First-principles data

bare Mo(110) surface, surface Mo atom (bonded to 10 Mo, and to Cl of the adsorbate; level with the adsorbate-free surface's top heavy atom; one of 4 alike) beside intact adsorbed HfCp2Cl2, surface coverage 0.89 nm⁻² | r2SCAN ΔSCF on r2SCAN+rVV10 geometries (remark: its lab check passed, but had no case like this; at best metastable, as a reacted form is lower) | Mo 3d5/2 core-level binding energy relative to EF (calibrated against one experimental peak) 227.69 eV | XPS chemical shift of Mo 3d5/2 from the substrate component -0.21 eV | initial-state Mo 3d5/2 chemical shift referenced to the substrate signal -0.06 eV | final-state component of the Mo 3d5/2 CLS (referenced to the substrate line) -0.15 eV